When AlLaPb (I41md, no. 109) is calculated with vdW-DF2, the density of electronic states g(E) within roughly 0.2 eV on either side of the Fermi level is 0.409 states/eV per atom.
We ran DFT (r2SCAN) on Pd3Rh (Pm-3m) (on the lattice of Pd3Ag) and found that its lowest zone-center optical phonon frequency (negative if imaginary) is 137.6 cm⁻¹, its electron-phonon coupling strength λ is 0.439 and its conduction-electron mean free path at 300 K is 5.257 nm.
When AgAl2Cu5 (P4/mmm, no. 123) is calculated with DFT (r2SCAN), the enthalpy of formation is -0.12 eV atom⁻¹.
When Mg2Zn3S2Se3 (R3m) is calculated with hybrid DFT (HSE06), the enthalpy of formation is -1.12 eV atom⁻¹.
When Zn2SnTe2Se2 (P2) (at 4 GPa) is calculated with DFT-PBEsol (remark: without LO-TO splitting), the highest-frequency Γ mode without LO–TO splitting is 230 cm⁻¹.
We ran r2SCAN+D3(BJ) on Br5H2In (P1, no. 1) and found that its cell volume per atom is 28.6 Å³ per atom.
We ran TM on C40 Ge2Ta (at 20 GPa) and found that its density of electronic states g(E) within roughly 0.2 eV on either side of the Fermi level is 0.360 states/eV per atom.
We ran DFT (LDA) on GeHg2P4Sn (I-4, no. 82) and found that its cell volume per atom is 22.9 Å³ per atom.